Computed values

Formula; Case; Method; Remark; Excess specific resistance relative to the clean boundary [fΩ m²]; RA [fΩ m²]; Average electron reflection coefficient [%]; Landauer conductance per unit area [×10¹⁵ S/m²]
RuAl (CsCl structure) Σ3 (111)[1-10] STGB containing P substituted for Ru; solute concentration per unit boundary area: 6.49 nm⁻²; LAK + Landauer transport; "the same calculation in r2SCAN missed its lab check on pure metals' clean boundaries; the functionals differ widely on the added resistance; may not be converged"; 0.24; 1.77; 71.0; 0.4015